Calculated properties

PBEsol predicts that a RuCuAl2(110) slab (#67) (8.6-Å-thick slab) has a workfunction of 4.7 eV.
PBEsol predicts that neutral antisite Hf on the Sr sublattice in Sr2HfO4 (#138) (28-atom simulation cell) has a calculated largest energy gap near the Fermi level of 2.982 eV and a calculated HOMO-LUMO energy gap ΔE_HL of 0.287 eV.